formula & system & theory & remark & Bader effective charge of the Zn being attacked [e] & AIM charge on the departing oxygen atom [e] & atoms-in-molecules (AIM) net charge of the molecule's chlorine [e] & Bader charge on the transferred H atom [e] \\
\hline
Zn$_2$SiO$_4$ glass & reaction Zn-O + HCl → Zn-Cl + H-O of one molecule with one Zn-O bond, at one 1.92 Å bond picked for a low transition state and for a low product, with the attacked Zn bonded to 4 O, and the leaving O to 1 Si and 2 Zn at angles of 94° and 153° to the bond, in the product & r²SCAN+rVV10 & a learned potential made the glass; other bonds change too; the molecule splits at another bond first; the attacked bond doesn't fully break & 1.35 & -1.48 & -0.62 & 0.67 \\
InGaZnO$_4$ glass & reaction Zn-O + HCl → Zn-Cl + H-O of one molecule with one Zn-O bond, final state, representative 1.98 Å Zn–O bond, attacked Zn with 4 O neighbours, leaving O with 3 Zn + 1 In neighbours at 86°, 109°, 114° to the bond & r²SCAN+rVV10 & a learned potential made the glass; other bonds change too; the molecule falls apart with no barrier; the attacked bond doesn't fully break & 1.30 & -1.30 & -0.65 & 0.64 \\